| crystal | space group | functional | remark | E_form [eV/atom] | expt. |
|---|---|---|---|---|---|
| Bi2MnSe2Te2 | R-3m | MACE-MPA-0+D3(BJ) (machine-learned potential) | - | -0.31 | - |
| AlGaAs2 | P3m1 | DFT (PBEsol) | doubtful: it includes the strain energy of another functional's geometry | -0.38 | - |
| Al4ZnAg2Pd | Amm2 | PET-OMAD-S (machine-learned potential) | - | -0.22 | - |
| SnGeSe4 | P2/m | PET-OMat-S (machine-learned potential) | doubtful: it includes the strain energy of another functional's geometry | -0.20 | - |
| PbSiGe2 | R3m | RPBE | doubtful: it includes the strain energy of another functional's geometry | 0.24 | - |
| TiZrHf5N7 | R3m | PET-OMat-S (machine-learned potential) | - | -1.79 | - |
| Zr7HfC3N5 | Cm | r²SCAN+rVV10 | doubtful: it includes the strain energy of another functional's geometry | -1.75 | - |
| gallium phosphide | - | DFT (PBE) | - | -0.42 | formation enthalpy -24 kcal/mol (298 K) |